## bare Ru(0001) vs. a-SiO$_2$ (4.1 OH/nm²), initial uptake of (ethylcyclopentadienyl)(pyrrolyl)ruthenium after the inhibitor bis(dimethylamino)dimethylsilane (100 Pa; a full layer wherever it stays), partial pressure of the precursor: 10 Pa
transition-state theory on rev-vdW-DF2//r²SCAN+rVV10 (no better than guessing on published processes) results
remark: this method missed its lab check on sticking probabilities; first steps on ideal surfaces, not a film's selectivity; one patch of a glass that a learned potential made; the slab has a lower form; this approach missed its lab check on selectivity; uptake on Ru(0001) may be too high; uptake on SiO2 is rough
log10(R_Ru(0001)/R_SiO$_2$) for uptake at 150 °C: 2.1
log10(R_Ru(0001)/R_SiO$_2$) for uptake at 250 °C: 0.7